Simulation summary

## monoclinic Cl3FeRb in C2/c
r²SCAN+U results
number of 4p electrons per rubidium atom in filled states: 6.0
DOS-weighted average of E − E_VBM over occupied Rb 4p states: -9.93 eV
number of 3d electrons per iron atom in filled states: 6.2
DOS-weighted average of E − E_VBM over occupied Fe 3d states: -3.66 eV
number of 3p electrons per chlorine atom in filled states: 5.7
DOS-weighted average of E − E_VBM over occupied Cl 3p states: -2.62 eV

## rhombohedral BaCuIrNi in R3m
r2SCAN results
number of 3d electrons per copper atom in filled states: 9.7
DOS-weighted average of E − EF over occupied Cu 3d states: -3.16 eV

## monoclinic AgBr2 in C2/m
r²SCAN+rVV10 results
number of 4d electrons per silver atom in filled states: 9.7
DOS-weighted average of E − EF over occupied Ag 4d states: -3.57 eV
number of 4p electrons per bromine atom in filled states: 5.3
DOS-weighted average of E − EF over occupied Br 4p states: -2.58 eV

## tetragonal EuMg2Si2 in I4/mmm
r2SCAN results
number of 5d electrons per europium atom in filled states: 1.9
DOS-weighted average of E − EF over occupied Eu 5d states: -3.00 eV
number of 4f electrons per europium atom in filled states: 6.8
DOS-weighted average of E − EF over occupied Eu 4f states: -0.52 eV
number of 3p electrons per silicon atom in filled states: 3.6
DOS-weighted average of E − EF over occupied Si 3p states: -2.77 eV